| Crystal | Space group | System | Method | Energy of adsorption E_ad of hydrogen at the BEEF-vdW level [eV] |
|---|---|---|---|---|
| L12 HfAl3(111) slab | Pm-3m, cubic | slab: large | BEEF-vdW, on RPBE's structures | -0.175 |